Simulation summary

crystal, symmetry, theory, result
cubic Cs₂PaUS₆, Fm-3m, r2SCAN+rVV10 shifted to the HSE06 gap, static index of refraction (electronic only) 2.74; ion-clamped dielectric constant 7.50; index of refraction n for 589 nm light 3.20; direct optical absorption onset E_onset at 1 μm⁻¹ 1.63 eV; calculated absorption onset relative to the band gap 0.03 eV; direct optical absorption onset E_onset at 10 μm⁻¹ 1.75 eV
GdAg2CrO4, P-3m1, r2SCAN+U shifted to the HSE06 gap, static index of refraction (electronic only) 2.25; ion-clamped dielectric constant 5.07; index of refraction n for 589 nm light 2.35; long-wavelength birefringence 0.124; Δn at 589 nm 0.160; Abbe number 16
monoclinic C₄H₆O₄Zn, P2₁/c, r2SCAN+rVV10 shifted to the HSE06 gap, static index of refraction (electronic only) 1.55; ion-clamped dielectric constant 2.42; index of refraction n for 589 nm light 1.57; long-wavelength birefringence 0.103; Δn at 589 nm 0.109; Abbe number 61
monoclinic CeBr₄, P2/c, r2SCAN+rVV10 shifted to the HSE06 gap, static index of refraction (electronic only) 2.12; ion-clamped dielectric constant 4.51; index of refraction n for 589 nm light 2.48; long-wavelength birefringence 0.174; Δn at 589 nm 0.323; direct optical absorption onset E_onset at 1 μm⁻¹ 2.26 eV
monoclinic Sr₃Co₃O₈, Cm, r2SCAN+U shifted to the HSE06 gap, static index of refraction (electronic only) 2.68; ion-clamped dielectric constant 7.16; index of refraction n for 589 nm light 2.95; long-wavelength birefringence 0.183; Δn at 589 nm 0.412; direct optical absorption onset E_onset at 1 μm⁻¹ 1.31 eV
triclinic PuSe₂IBr, P-1, r2SCAN+rVV10 shifted to the HSE06 gap, static index of refraction (electronic only) 2.72; ion-clamped dielectric constant 7.39; index of refraction n for 589 nm light 2.39; long-wavelength birefringence 0.374; Δn at 589 nm 0.589; direct optical absorption onset E_onset at 1 μm⁻¹ 1.05 eV
tetragonal Ba₂MnNbO₆, I4/mmm, r2SCAN+U shifted to the HSE06 gap, static index of refraction (electronic only) 2.18; ion-clamped dielectric constant 4.74; index of refraction n for 589 nm light 2.25; long-wavelength birefringence 0.119; Δn at 589 nm 0.156; direct optical absorption onset E_onset at 1 μm⁻¹ 2.91 eV
triclinic C₂₀H₁₆Cl₂N₂O₄Zn₂, P-1, r2SCAN+rVV10 shifted to the HSE06 gap, static index of refraction (electronic only) 1.78; ion-clamped dielectric constant 3.16; index of refraction n for 589 nm light 1.82; long-wavelength birefringence 0.324; Δn at 589 nm 0.369; Abbe number 23
Cs4Sn2Te7, C2/c, r2SCAN+rVV10 shifted to the HSE06 gap, static index of refraction (electronic only) 2.43; ion-clamped dielectric constant 5.90; index of refraction n for 589 nm light 3.06; long-wavelength birefringence 0.278; Δn at 589 nm 0.524; direct optical absorption onset E_onset at 1 μm⁻¹ 1.97 eV
tetragonal RaHAt, P4/nmm, r2SCAN+rVV10 shifted to the HSE06 gap, static index of refraction (electronic only) 2.12; ion-clamped dielectric constant 4.51; index of refraction n for 589 nm light 2.21; long-wavelength birefringence 0.007; Δn at 589 nm 0.013; Abbe number 19
CsIn(SO4)2, P-3, r2SCAN shifted to the HSE06 gap, static index of refraction (electronic only) 1.59; ion-clamped dielectric constant 2.52; index of refraction n for 589 nm light 1.60; long-wavelength birefringence 0.017; Δn at 589 nm 0.018; Abbe number 71
Tl2SrMgCl6, R-3, r2SCAN shifted to the HSE06 gap with spin–orbit coupling, static index of refraction (electronic only) 1.85; ion-clamped dielectric constant 3.43; index of refraction n for 589 nm light 1.90; long-wavelength birefringence 0.021; Δn at 589 nm 0.022; Abbe number 27
monoclinic Tl₃OsBr₂Cl₆, C2/m, r2SCAN+rVV10 shifted to the HSE06 gap, static index of refraction (electronic only) 2.87; ion-clamped dielectric constant 8.23; index of refraction n for 589 nm light 2.02; long-wavelength birefringence 0.550; Δn at 589 nm 0.244; direct optical absorption onset E_onset at 1 μm⁻¹ 0.83 eV
trigonal AgCuAlF₆, P-31c, r2SCAN shifted to the HSE06 gap, static index of refraction (electronic only) 1.51; ion-clamped dielectric constant 2.28; index of refraction n for 589 nm light 1.54; long-wavelength birefringence 0.055; Δn at 589 nm 0.066; Abbe number 17
Li4BaN2, I41/amd, r2SCAN shifted to the HSE06 gap, static index of refraction (electronic only) 2.39; ion-clamped dielectric constant 5.72; index of refraction n for 589 nm light 2.82; long-wavelength birefringence 0.185; Δn at 589 nm 0.592; direct optical absorption onset E_onset at 1 μm⁻¹ 2.03 eV
tetragonal Ba₄SbSe₂Br, I4/mmm, r2SCAN+rVV10 shifted to the HSE06 gap, static index of refraction (electronic only) 2.45; ion-clamped dielectric constant 6.02; index of refraction n for 589 nm light 2.54; long-wavelength birefringence 0.032; Δn at 589 nm 0.056; direct optical absorption onset E_onset at 1 μm⁻¹ 1.20 eV
CsRb3Cl4, Pm-3m, r2SCAN+rVV10 shifted to the HSE06 gap, static index of refraction (electronic only) 1.55; ion-clamped dielectric constant 2.41; index of refraction n for 589 nm light 1.57; Abbe number 50; direct optical absorption onset E_onset at 1 μm⁻¹ 6.30 eV; calculated absorption onset relative to the band gap 0.21 eV
CuScS2, C2/m, r2SCAN shifted to the HSE06 gap, static index of refraction (electronic only) 2.86; ion-clamped dielectric constant 8.19; index of refraction n for 589 nm light 3.30; long-wavelength birefringence 0.110; Δn at 589 nm 0.233; direct optical absorption onset E_onset at 1 μm⁻¹ 2.51 eV
BaYFe2O5, Pmma, r2SCAN+U shifted to the HSE06 gap, static index of refraction (electronic only) 2.16; ion-clamped dielectric constant 4.69; index of refraction n for 589 nm light 2.28; long-wavelength birefringence 0.058; Δn at 589 nm 0.104; direct optical absorption onset E_onset at 1 μm⁻¹ 2.35 eV
triclinic RuGe₄P₄, P1, r2SCAN shifted to the HSE06 gap, static index of refraction (electronic only) 3.68; ion-clamped dielectric constant 13.6; index of refraction n for 589 nm light 4.35; long-wavelength birefringence 0.131; Δn at 589 nm 0.308; direct optical absorption onset E_onset at 1 μm⁻¹ 2.09 eV
monoclinic Rb₂UGeTe₄, P2/m, r2SCAN+rVV10 shifted to the HSE06 gap, static index of refraction (electronic only) 2.75; ion-clamped dielectric constant 7.58; index of refraction n for 589 nm light 3.32; long-wavelength birefringence 0.394; Δn at 589 nm 0.989; direct optical absorption onset E_onset at 1 μm⁻¹ 1.92 eV
monoclinic NO₂F, P2₁/c, r2SCAN+rVV10 shifted to the HSE06 gap, static index of refraction (electronic only) 1.57; ion-clamped dielectric constant 2.46; index of refraction n for 589 nm light 1.59; long-wavelength birefringence 0.224; Δn at 589 nm 0.236; Abbe number 43
Ca3Ga3SbSi2O14, P321, r2SCAN shifted to the HSE06 gap, static index of refraction (electronic only) 1.73; ion-clamped dielectric constant 3.01; index of refraction n for 589 nm light 1.75; long-wavelength birefringence 0.020; Δn at 589 nm 0.020; Abbe number 56
Cu10ZnFe4Sn5S20, I-42m, r2SCAN shifted to the HSE06 gap, static index of refraction (electronic only) 2.96; ion-clamped dielectric constant 8.74; index of refraction n for 589 nm light 3.55; long-wavelength birefringence 0.008; Δn at 589 nm 0.243; direct optical absorption onset E_onset at 1 μm⁻¹ 1.50 eV